First-principles data

compound  space group  method  remark  volume per atom [Å^3/atom]
monoclinic RbTaSCl4  No. 5  DFT (PBEsol)  -  27.6
tetragonal Zr2TiZn  No. 123  PET-MAD-S 1.6 (machine-learned potential)  doubtful: it relaxed to a cell whose proportions differ from the given one's by over 8%  19.6